the gas-phase reaction [GeF2]2 → 2 GeF2 by CCSD(T)//PBE0-D3(BJ) (remark: not checked against measurements) → dissociation enthalpy at 298 K 86.9 kJ/mol
[Ni(H$_{2}$O)$_{6}$]²⁺ + C$_{2}$H$_{3}$O$_{3}$⁻ = [Ni(C$_{2}$H$_{3}$O$_{3}$)(H$_{2}$O)$_{4}$]⁺ + 2 H$_{2}$O (aqueous), ligand, in any protonation state: glycolate by ωB97M-V/SMD//B3LYP-D4 with 12 explicit outer waters (remark: this method missed its lab check; the method's mean absolute error on like measurements is 1.8 log units) → log10 of the complex formation constant at 25 °C 7.2, standard-state reaction Gibbs free energy (25 °C) -41.3 kJ/mol
gaseous SF⁺, triplet, cation of: sulfur monofluoride by PBE0-D3(BJ)//ωB97X-D3(BJ) (remark: the singlet is spin-contaminated, so the true gap is probably about twice this) → electronic energy difference (singlet minus triplet) 0.38 eV
amorphous InGaZnO$_{4}$ with a low mass density of 5.53 g cm⁻³, O atom (neighbours Ga at 1.84 Å (which has 4 O), Zn at 1.96 Å (4 O), In at 2.04 Å (4 O); 2.08 Å from the defect) at an O vacancy (charge +1; the missing O was bonded to 2 In and 1 Ga; nearest metals In at 2.0 Å, In at 2.2 Å, Ga at 2.8 Å, Zn at 3.8 Å and Zn at 4.0 Å) by HSE06 on r2SCAN geometries (remark: not checked against measurements; a learned potential made the glass; this form is never the stable one in HSE06) → ¹⁷O Fermi contact term -45.6 MHz, oxygen-17 principal hyperfine parameter A of smallest magnitude -36.8 MHz, ¹⁷O hyperfine principal value (intermediate in magnitude) -37.0 MHz, largest-magnitude ¹⁷O A-tensor principal component -63.1 MHz
free pair of neutral oxygen and tungsten atoms, lowest electronic state found, relative to the separate atoms by scalar-relativistic r2SCAN (remark: not checked against measurements; lacks spin-orbit coupling, which matters here) → pair potential V(r) at r = 0.8 Å 144.8 eV, pair potential V(r) at r = 0.9 Å 80.64 eV, pair potential V(r) at r = 1 Å 44.18 eV, pair potential V(r) at r = 1.1 Å 22.14 eV, pair potential V(r) at r = 1.2 Å 8.843 eV, pair potential V(r) at r = 1.3 Å 0.912 eV
monoclinic HfO$_{2}$ (space group No. 14), Al$_\text{Hf}$–H$_\text{i}$, charge -1, spin 1/2, about C1 symmetry, nucleus: Hf with 7 O at 2.05 to 2.24 Å, 3.43 Å from the atom with the most spin by HSE06 (remark: hardly checked against measurements for such a metal; this charge is never the stable one; the orbital term is left out, and may be large; the isotropic part lacks core polarization) → ¹⁷⁷Hf Fermi contact hyperfine interaction 20.2 MHz, b(¹⁷⁷Hf) in A∥ = a + 2b -1.00 MHz
gaseous BF2(OH2), name: aquadifluoroboron by ωB97M-V//ωB97X-D3(BJ) → B 2s AO contribution to the excess-electron MO (fragmented anion) 48 %, B 2p AO contribution to the excess-electron MO (fragmented anion) 20 %, F 2p AO contribution to the excess-electron MO (fragmented anion) 11 %, O 2p AO contribution to the excess-electron MO (fragmented anion) 6 %, proportion of the fragmented anion's extra-electron orbital not accounted for by shells occupied in the isolated atoms 10 %, RMS orbital radius r$_{rms}$ of the additional electron in the fragmented negative ion 1.6 angstrom
a free-standing (100) film of 8 cation layers cut from rock salt (Fm-3m) MgO, 2×2 cell, with 4 H2O taken up on each face per 35 Å² cell by one-shot HSE06 on r2SCAN+rVV10 orbitals and geometries (remark: not checked against measurements) → energy relative to the bulk rock salt (Fm-3m) phase and free H2O at 0 K -37.4 meV per cation
F-substituted anatase TiO$_{2}$(101), with 3.4 O/nm² of the initially bare surface replaced by 2 F per O, 1.16 nm² cell by rev-vdW-DF2//r2SCAN+rVV10 → vacuum-level shift ΔE$_{vac}$ from the unmodified surface, with the slab-interior potential as reference 1.26 eV
bare W(110), reaction [C4H7O]* + Ru(EtCp)2 → EtCp* + [C4H7O]Ru(EtCp)* (Ru(EtCp)2 = bis(ethylcyclopentadienyl)ruthenium) at a full inhibitor layer of butanal (bound by butanal → C4H7O* + ½ H2; 4.0 per nm²), 1.48 nm² cell by rev-vdW-DF2//r2SCAN+rVV10 (remark: not checked against measurements; from a constrained structure, not a true saddle) → saddle-point energy relative to the isolated reactants 5.17 eV, reaction barrier from the adsorbed state 5.74 eV
B2 on Co/Si-terminated CoSi(100) by rev-vdW-DF2 (remark: the surface itself rearranges) → shortest B-Co distance (adsorbate B, surface Co) 1.95 angstrom, shortest B-Si distance (adsorbate B, surface Si) 1.98 angstrom, internal B-B bond length of the adsorbate 1.63 angstrom
a Ga vacancy near the interface of Al2O3 on GaN(0001), 0.8 Å into the GaN from interface 1, the Ga face, (0001), of GaN against Al2O3, at a site bonded to 3 N + 1 O by r²SCAN (remark: one site in one model; includes a wider rearrangement of the stack; not converged with the cell's size; the same calculation in HSE06 missed its lab check) → ε(-2/-3) − E$_{VBM}$, GaN 1.67 eV